Crystal, Symmetry, System, observed, Theory, Result
C15 Rh2La (100), No. 227, -, -, DFT (r2SCAN), work function 3.26 eV
TlMoTi2, No. 123, -, -, the RPA on a reaction (on r²SCAN's orbitals), exothermicity of H2 uptake (RPA) 1.20 eV per molecule
Y2MnCrO6, P21/c, -, -, DFT (r2SCAN), shear modulus μ 91 GPa; Young's modulus 236 GPa
GaTa2C MAX phase, No. 194, -, -, DFT (r2SCAN), average volume per atom 14.2 Å³/atom
Al2Ag2Dy (112), No. 129, -, -, DFT (r2SCAN), work function 4.10 eV
In2O3, No. 46, -, In2O3 (Ia-3): band gap 2.6 eV, GW (G₀W₀@r²SCAN), calculated bandgap energy 2.00 eV
V3Nb2Si, No. 194, -, -, DFT (r2SCAN), shear modulus μ 78 GPa; Young's modulus 207 GPa
ZrCeF7, No. 4, -, -, hybrid DFT (HSE06), calculated bandgap energy 4.39 eV
Ru4Ca3SrO12, No. 6, -, -, DFT (r2SCAN), D_calc 5.78 g/cm³; energy above the convex hull of competing phases 8 meV atom⁻¹; cohesion energy 5.42 eV/atom; density of states at the Fermi level 0.34 per eV per atom
CuMnTi2, No. 225, -, -, DFT (r2SCAN), shear modulus μ 56 GPa; Young's modulus 151 GPa
cubic GeTe, Fm-3m, (311) surface, -, r²SCAN+rVV10, γ_surf 0.41 J m-2
RbCaBr3, Pnma, -, -, DFT (r2SCAN), shear modulus μ 9 GPa; Young's modulus 22 GPa
NaK2Sb, No. 63, -, -, r²SCAN+rVV10, average volume per atom 38.6 Å³/atom
Zn2NiBa, No. 63, -, -, DFT (r2SCAN), D_calc 6.30 g/cm³; energy above the convex hull of competing phases 9 meV atom⁻¹; cohesion energy 2.62 eV/atom; density of states at the Fermi level 0.53 per eV per atom
Ca5Cu6O12, P2/c, (120) surface, -, DFT (r2SCAN), work function 4.24 eV
kesterite SnZnCuAgSe4, -, -, -, DFT (r2SCAN), D_calc 5.65 g/cm³; energy above the convex hull of competing phases 13 meV atom⁻¹; cohesion energy 3.14 eV/atom